r²SCAN run on PbCuF4 [C2/m, #12] finished: effective mass of electrons = 2.06 m₀